First-principles data

Calculations on the neutral Ge vacancy in AuLa₂Ge (space group P4/mmm) (32 atoms per supercell, pure elements as reference) with DFT-PBEsol yield an energy of formation of 1.3 eV.
With DFT-PBEsol, we obtain for the neutral Ga vacancy in Ga₂CoMn (space group P4/mmm) (32-atom host supercell) (remark: doubtful) a net μ_spin per cell of 19.12 μ_B.
Calculations on the (0 0 1) facet of orthorhombic caesium permanganate (7.9 Å thick) with r2SCAN+rVV10 yield an ionization potential (IP) of 7.5 eV.
With DFT (LDA), we obtain for the (1 0 0) facet of AlAu₂Sr₂ (space group Fdd2) (5.4 Å thick) (remark: doubtful: it includes the strain energy of another functional's geometry) a γ_surf of 1.1 J/m2.
Calculations on the (0 1 0) facet of BiScSe₃ (space group P2₁/m) (7.9 Å thick) with BEEF-vdW yield an electron affinity χ of 4.4 eV.
With DFT (r2SCAN), we obtain for CuNi2GeO6 (space group R3) a V/N of 9 Å3/atom.
With r2SCAN0, we obtain for gamma-indium(II) selenide (space group R3m) a theoretical maximum bandgap in the neighbourhood of the Fermi energy of 2.027 eV and a theoretical gap between the highest occupied and lowest unoccupied levels of 2.027 eV. In experiments on it, the band gap is 1.25 eV (γ, single crystal, 298 K, PL peak energy, exfoliated multilayer flake about 20 nm thick, photoluminescence).
Calculations on a Mo dopant on a vanadium site in WV₂ (space group Fd3̄m) (1 out of 16) with hybrid DFT (HSE06) yield an energy of substitution of 0.7 eV.
With PBEsol+SOC, we obtain for the (001) surface of GdNbO4 (space group I41/a) (5.5 Å film) an electron affinity χ of 4.2 eV.
With DFT-PBEsol, we obtain for NbTi₃Si₂ (space group Fmm2) a V/N of 15 Å3/atom.
Calculations on In2AlNP2 (space group Imm2) with MACE-MPA-0 (machine-learned potential) yield an elastic Debye temperature θD of 315.2 K.
Calculations on a neutral interstitial O atom in Hf₄SnC₂Bi (space group P6̄m2) (32 atoms per supercell, pure elements as reference) with MS-B86bl (remark: doubtful: it includes the strain energy of another functional's geometry) yield an energy of formation of -2.0 eV.